[BEEF-vdW on rescaled rev-vdW-DF2 geometries] P at a subsurface interstitial site of Mo(110), 1.8 P atoms/nm², lowest-energy site 2.15–4.3 Å below the surface (remark: the same calculation in rev-vdW-DF2 missed its lab check on pure metals; in this small cell a structure with slid planes lies lower): energy change on absorbing one phosphorus atom from PH3 gas, leaving 3/2 H2 in the gas phase (negative if energy is released) = 3.84 eV, energy relative to adsorbed P = 6.18 eV
[r²SCAN+rVV10] shorted capacitor of wurtzite Al0.67Sc0.33N (0001) on Pt(111) and under W-ended WN(0001), 8 cation planes thick, ordered alloy with zigzag chains of the rarer cation, fcc Pt and NiAs-type WN strained to fit the film, abrupt single-domain model, polarized away from the top interface (remark: the same calculation in HSE06 missed its lab check): Φn (P pointing away from the interface) = 0.75 eV, electron SBH at the interface on the head side of the polarization vector = 2.24 eV, Schottky barrier for holes ΦBp (P away from the contact) = 2.66 eV, Schottky barrier for holes ΦBp (P toward the contact) = 1.17 eV
[harmonic transition-state theory on RPBE//rev-vdW-DF2] CoF2(a) → CoF(a) + F(a) on CoSi2(110)-Co/Si: log10 kf(200 °C) in s⁻¹ = 9.8, log10 kf(300 °C) in s⁻¹ = 10.5, log10 kf(400 °C) in s⁻¹ = 10.9, log10(k_rev/s⁻¹) at 300 °C, per site at unit coverages = -0.8
[ωB97M-V//ωB97X-D3(BJ)] gas-phase dissociative electron attachment e⁻ + Cu(nacnac)(OH2) → Cu(OH2)⁻ (as loosely held pieces) + nacnac, nacnac: N,N'-dimethyl-2,4-pentanediiminato (remark: not checked against measurements): thermochemical threshold Eth(0 K) = 2.32 eV
[DFT (LDA)] bilayer of GaSe-type Ga2SSe (S-Ga-Ga-Se from the bottom) on GaSe in AbbA CaaC stacking, stacking order: bottom → top, anions: uppercase, in-plane lattices: strained to match (remark: not checked against measurements): stacking energy relative to AbbA BccB = 2.94 meV per unit cell, van der Waals gap (distance between facing atomic planes) = 3.057 Å, electrostatic potential jump from the vacuum below to the vacuum above = 216.3 mV, ω_shear (rigid layers) = 14.5 cm^-1, LB mode frequency (rigid-layer approximation) = 26.0 cm^-1
[binary-encounter-Bethe (BEB) theory on G0W0 levels//ωB97X-D3(BJ)] gaseous Pd(OH)2, name: dihydroxopalladium (remark: not checked against measurements): total electron-impact ionization cross section Q_ion(70 eV) = 10.2 Å², total electron-impact ionization cross section Q_ion(100 eV) = 10.3 Å², total electron-impact ionization cross section Q_ion(200 eV) = 8.77 Å², total electron-impact ionization cross section Q_ion(500 eV) = 5.49 Å², total electron-impact ionization cross section Q_ion(1000 eV) = 3.41 Å²
[HSE06 on r²SCAN+rVV10 geometries] Mg-doped tetragonal (P42/nmc) Hf0.5Zr0.5O2 with Mg on 6.25% of cation sites and compensating vacancies on 3.12% of O sites, on a (001) polar-phase template at -2% epitaxial strain, in its own energetically favored orientation, one Hf15Zr15Mg2O62 quasirandom configuration (remark: the same calculation in r2SCAN+rVV10 missed its lab check): energy difference from the polar Pca2_1 film, E − E_film(Pca2_1) = -9.7 meV per formula unit
[DFT (r2SCAN)] HfB2 (P6/mmm), cleavage fracture on (0001) planes, isostructural with AlB2 (remark: this method missed its lab check; r2SCAN probably overstates the clean faces' magnetism; leaves out plastic flow and lattice trapping): mode I Griffith fracture toughness = 2.06 MPa m^0.5
[HSE06 on r²SCAN geometries] amorphous phase of In-Ga-Zn-O with 1:3:6 cation stoichiometry, In atom (neighbours O at 2.06, 2.09, 2.10, 2.15 and 2.28 Å; nearest metal Zn at 2.66 Å; 4.02 Å from the defect) at an O vacancy with one H 2.8 Å away (charge 0; as H on metal; the missing O was bonded to 2 In, 1 Ga and 1 Zn; the metals nearest to the vacant site are In at 1.2 Å, Zn at 1.9 Å, Ga at 2.5 Å, In at 3.2 Å and Zn at 3.4 Å) (remark: not checked against measurements; a learned potential made the glass; it may ionize in a larger cell; this method's Ga and In couplings were 30 to 70% too small in two measured radicals; the isotropic part lacks core polarization; this form is never the stable one in HSE06): isotropic ¹¹⁵In HFCC = 129 MHz, principal ¹¹⁵In hyperfine coupling constant of least magnitude = 126 MHz, ¹¹⁵In HFCC (intermediate-magnitude principal component) = 126 MHz, ¹¹⁵In HFCC (largest-magnitude principal component) = 135 MHz
[r²SCAN+rVV10] amorphous Nb2O5, one H2O molecule, at one cell's lowest site, centred 2.34 Å from the nearest atom of the undisturbed glass, closest contact H to O 1.72 Å, at rest (remark: a learned potential made the glass; for the intact gas, which may also react with the glass): highest harmonic frequency of the guest (host atoms fixed) = 3620 cm^-1, 2nd highest guest harmonic frequency in the frozen-host approximation = 3240 cm^-1, 3rd largest harmonic wavenumber of the guest species with the host immobilized = 1590 cm^-1, harmonic vibrational frequency of the guest's 4th highest mode with the glass atoms frozen = 730 cm^-1, harmonic vibrational frequency of the guest's 5th highest mode with the glass atoms frozen = 680 cm^-1, harmonic vibrational frequency of the guest's 6th highest mode with the glass atoms frozen = 480 cm^-1
[r²SCAN on HSE06 geometries] HfSiO4 (I41/amd), Sb on Hf's site, charge 0, spin 1/2, about D2d symmetry, nucleus: Si with 4 O at 1.62 Å, 3.01 Å from the atom with the most spin, mean of 2 alike (remark: this charge is never the stable one): net unpaired spin inside the atomic Voronoi polyhedron = 0.004 electrons
[transition-state theory on ωB97M-V//r²SCAN+rVV10] hydroxylated (101) surface of α-cristobalite SiO2, 4.9 OH nm⁻², all single silanols, reaction O-SiH3* + H2O2 → O-SiH2(OH)* + H2O (oxidant's insertion; following O-H* + SiH3(NiPr2) → O-SiH3* + HNiPr2; the grafted Si is bonded to one O of the surface), slab model with a 1.63 nm² lateral cell (remark: not checked against measurements): log10 of the surface reaction rate constant in s⁻¹, starting from the adsorbed state, at 300 °C = -0.6, log10 of the surface reaction rate constant in s⁻¹, starting from the adsorbed state, at 400 °C = 1.2
[LAK on r²SCAN geometries] amorphous phase of In-Ga-Zn-O with 3:2:1 cation stoichiometry, H atom (neighbours Zn at 1.74 Å (which has 4 O), In at 1.94 Å (4 O); nearest O at 2.72 and 2.81 Å) at an O vacancy holding one H (charge 0; as H on metal; the missing O was bonded to 2 In, 1 Ga and 1 Zn; nearest metals Zn at 1.9 Å, Ga at 2.0 Å, In at 2.5 Å, In at 3.0 Å and In at 3.6 Å) (remark: not checked against measurements; a learned potential made the glass; it may ionize in a larger cell; this form is never the stable one in HSE06): Fermi contact term of the ¹H hyperfine interaction = 89 MHz, weakest principal hyperfine coupling to the hydrogen-1 nucleus = 84.0 MHz, ¹H hyperfine coupling tensor principal component (intermediate in magnitude) = 85.0 MHz, largest-magnitude principal value of the ¹H hyperfine tensor = 97.0 MHz
[hybrid DFT (HSE06)] sapphire (Al2O3), complex formed by La incorporated on the Al sublattice and a native O interstitial, charge +1, spin 1/2, about C1 symmetry, nucleus: Al with 6 O at 1.77 to 1.96 Å, 1.78 Å from the atom with the most spin (remark: the isotropic part lacks core polarization): ²⁷Al isotropic hyperfine coupling constant = -15.7 MHz, b(²⁷Al) = (A∥ − A_iso)/2 = 1.58 MHz
[DFT (r2SCAN)] S_Si substitution at the coincidence-site-lattice interface between tetragonal MoSi2(110) and bcc Ta(110), areal solute density 1/1.06 nm⁻², commensurate 3:7 surface cells, θ = 24.7°, ε(Ta) = 1.4%, -3.1% (remark: not checked against measurements; an idealized interface, with no sites tried inside the Ta; the conductor would break within itself first): fracture-surface segregation energy of a substitutional solute relative to bulk MoSi2, solute on the MoSi2 side (negative if bound) = -2.58 eV
[r²SCAN with semicore states] a-In-Ga-O (cation ratio In:Ga = 1:1), In atom (bonded to 5 O at 2.02 to 2.54 Å), defect-free, melt-quenched sample 5 (remark: such values missed their lab check, which had only other elements; a learned potential made the glass): ¹¹⁵In nuclear quadrupole coupling constant (C_Q) = -301 MHz
[transition-state theory with Eckart tunneling on ωB97M-V//ωB97X-D3(BJ)] the gas-phase protolysis Ir(CH2CHCHCH2)Cp + HI → Ir(CH2CHCHCH2)I + CpH (remark: this method missed its lab check on rates): log10 per-collision reaction probability (HPL, 100 °C) = -18.6, log10 per-collision reaction probability (HPL, 200 °C) = -15.5, log10 per-collision reaction probability (HPL, 300 °C) = -13.5, log10 per-collision reaction probability (HPL, 400 °C) = -12.1
[LAK with a full core hole on r²SCAN geometries] amorphous In-Ga-Zn oxide (In:Ga:Zn = 4:1:1), O atom (of those within 4 Å) whose 1s level changes most at an O vacancy (charge +2) (remark: such values missed their lab check; a learned potential made the glass; some sites include a lasting rearrangement of the glass): E_onset(defect) − E_onset(defect-free) for the O K edge of the same atom, averaged over 31 sites = -0.25 eV, defect-induced shift of the O K-edge XAS onset for the same atom (lowest of 31 sites) = -1.53 eV, shift in the O K-edge onset energy relative to the same atom in the defect-free structure, highest value among 31 sites = 0.39 eV, spread (1 s.d.) of the X-ray absorption onset shift at the oxygen K edge among 31 sites = 0.35 eV, site-averaged O K-edge onset shift ΔE_onset for O bonded to 2 In and 1 Ga (5 sites, relative to the same atom in the defect-free cell) = -0.25 eV, ΔE_onset(O K-edge), defect minus pristine at the same atom, mean of 4 sites bonded to 2 In, 1 Ga and 1 Zn = -0.31 eV
[r²SCAN on r²SCAN+rVV10 geometries] m-ZrO2 (-111) slab in vacuum (P21/c, 6 cation layers), bare, doped with 1 N for O and 1 F for O per 44 Å² cell, dopants in the second cation layer (remark: not checked against measurements): N solution energy with HF and NH3 as sources and H2O as sink = 1.544 eV per N, change in vacuum-level offset upon doping (face nearer the dopants minus far face) = 0.08 eV
[r²SCAN+rVV10] amorphous Si3N4 surface carrying 4.3 × 10¹⁴ NH2/cm² and 4.3 × 10¹⁴ NH/cm², band of the rock of CH3 bonded to N (mixed with the antisymmetric deformation of CH3 bonded to N; the highest in wavenumber of 4 such; 2 modes per cell) at the reacting site after the step N-H* + Hf(NMe2)4 → N-Hf(NMe2)3* + HNMe2, computational cell 1.2 nm² in area (remark: one small patch, and a learned potential made the glass; the product may have lower forms): contribution of the assigned motion to the band = 69 %
[r²SCAN+rVV10] initially bare Rh(111), after adsorbing 12.1 Cl per nm², reaction 1/2 Cl2(g) → Cl(surface), 0.75 nm² cell (remark: this method missed its lab check; a rebuilt layer, which a real surface needn't reach; r2SCAN+rVV10's magnetism here may be an artefact): coverage-averaged reaction energy, 0 → this coverage = -1.60 eV, mean energy change of the reaction on going from 8.0 nm⁻² to this coverage = -0.74 eV
[PBEsol on r²SCAN+rVV10 geometries] a free-standing (101) film of 6 cation layers cut from tetragonal (P42/nmc) Hf0.5Zr0.5O2, indexed on a 3.6 × 3.6 × 5.2 Å cell, Hf and Zr in alternate planes, bare, doped with 1 Be for Hf and 1 O vacancy per 45 Å² cell, dopants in the middle layers (remark: not checked against measurements; the doped film is only metastable; includes a rearrangement of a face): doping energy per Be atom, wurtzite BeO source and m-HfO2 sink = 2.272 eV per Be, absolute change on doping in the vacuum-level difference between the two faces = 0.32 eV
[ωB97M-V//ωB97X-D3(BJ)] gas-phase abstraction Rh(EtCp)(CO)2 + Br → Rh(cyclo[C(CHCH3)CHCHCHCH])(CO)2 + HBr (remark: this method missed its lab check on transition metals' reaction enthalpies): ΔH_rxn at 298 K = 11.3 kJ/mol, free enthalpy of reaction ΔrG at 100 °C and 1 bar = -1.2 kJ/mol, free enthalpy of reaction ΔrG at 200 °C and 1 bar = -4.6 kJ/mol, free enthalpy of reaction ΔrG at 300 °C and 1 bar = -8.1 kJ/mol, free enthalpy of reaction ΔrG at 400 °C and 1 bar = -11.6 kJ/mol
[hybrid DFT (HSE06)] 4H-SiC, complex formed by Ti incorporated on the Si sublattice and interstitial N, 4H polytype, charge +2, spin 1/2, on the quasi-cubic site of Si, about Cs symmetry, nucleus: Ti with 5 C at 1.96 to 2.79 Å, 1 N at 2.15 Å and 2 Si at 2.64 Å, part of the defect, 2.15 Å from the atom with the most spin (remark: not checked against measurements): ⁴⁷Ti quadrupolar coupling constant = 58.0 MHz, EFG asymmetry parameter η = 0.21
[RPBE ΔSCF on r²SCAN+rVV10 geometries] Ru(0001) surface with a monolayer of hydrogen adsorbed at fcc hollow sites, I atom (in a molecule with no bond to the surface; bonded to Hf; one of 4 alike) of intact adsorbed HfI4, θ = 0.99 nm⁻² (remark: not checked against measurements; a charge-transfer final state, so the main line may lie higher): ΔBE(I 3d5/2) vs. I bonded to Hf in HfI4(g) (adsorbate-free surface work function Φ added) = -1.27 eV
[DFT (r2SCAN)] Ca-Si co-doped h-BN-like AlN (16.7% Ca, 16.7% Si of cation sites), constrained to be planar, Al32Ca8Si8N48 SQS supercell, one configuration, coherent with wurtzite (0001) at +3% biaxial strain (remark: not checked against measurements): total energy relative to the wurtzite-structure film = 320.1 meV per formula unit
[r²SCAN+rVV10//rev-vdW-DF2] reaction HfCp2Cl2* → HfCp2Cl* + Cl* on Hf/N-terminated HfN(100) (remark: this method puts whole depositions too far uphill): surface reaction energy ΔE, each adsorbate in its own cell = -1.30 eV
[DFT (LDA)] polar Pca2₁ Hf0.5Zr0.5O2 containing Ca on 6.25% of cation sites together with compensating O-site vacancies on 3.12% of O sites, (111) film, 0% biaxial strain, Hf15Zr15Ca2O62 SQS cell, homogeneous polarization switching via Pbcm with O crossing the cation planes (remark: not checked against measurements): ferroelectric switching barrier = 145.5 meV per formula unit, energy of the switched state referenced to the as-built state, dopants staying on the same sites = 1.0 meV per formula unit, half of the polarisation reversal 2P_s along the c-axis = 64.3 μC/cm2
[ωB97M-V/C-PCM//B3LYP-D4 with no outer waters and a literature proton hydration energy] reaction [Au(C6H5N3)(H2O)]⁺(aq) ⇌ [Au(C6H4N3)(H2O)](aq) + H⁺(aq), ligand, in any protonation state: benzotriazole (remark: the same calculation in ωB97M-V/SMD missed its lab check): acid ionization constant (pK_a) at 25 °C = 1.0
[r²SCAN ΔSCF on r²SCAN+rVV10 geometries] amorphous HfO2 with a surface OH density of 6.7 nm⁻², surface O atom (bonded to Hf, and to Ti of the adsorbate; 0.1 Å below the adsorbate-free surface's top heavy atom) beside the adsorbed product of the step O-H* + Ti(OiPr)4 → O-Ti(OiPr)3* + iPrOH, θ = 0.84 nm⁻² (remark: its lab check passed, but had no case like this; one small patch, and a learned potential made the glass; the product may have lower forms): O 1s core-level binding energy (CLBE, from the surface's pre-adsorption vacuum level, aligned to one measured peak) = 534.45 eV, O 1s core-level shift with respect to the substrate line = 0.10 eV, initial-state component of the O 1s binding energy shift with respect to the substrate line = 0.12 eV, final-state contribution to the O 1s core-level shift relative to the substrate peak = -0.02 eV
[HSE06-D3(BJ)//r²SCAN+rVV10] Si0.5Ge0.5(100)-(2×1), with one H on each dimer atom, etch step (*Ge)(*Si)(*SiH)GeH + H2O2(g) → (*Si)(*SiH)GeH(OH) + *Ge(OH) (H2O2 breaking the Ge-Ge back bond), at the Ge that starts bonded to H at 1.54, Si at 2.40, Si at 2.46 and Ge at 2.44 Å, whose 2.44 Å bond breaks, 1.22 nm² cell (remark: its k-points omit Γ, so the gap may be too wide; one random arrangement of the alloy): theoretical electronic gap of the starting thin slab model, counting surface states = 2.07 eV, HOMO level of the slab before the etch step (E_vac = 0) = -5.26 eV, E_LUMO − E_vac of the slab before reaction = -3.19 eV, theoretical electronic gap of the thin product slab (surface states included, no gas-phase products present) = 2.17 eV, highest occupied orbital energy ε_HOMO of the slab relative to E_vac (post-step, any volatile product removed) = -5.04 eV, slab LUMO energy vs. vacuum after reaction, with any gas-phase product removed = -2.87 eV
[optB88-vdW//rev-vdW-DF2] dissociation of adsorbed AlBrCl into AlCl* and Br* on Al-terminated ZrAl3(110) (D0₂₃ structure) (remark: this method puts whole depositions too far uphill): surface reaction energy ΔE, each adsorbate in its own cell = 0.08 eV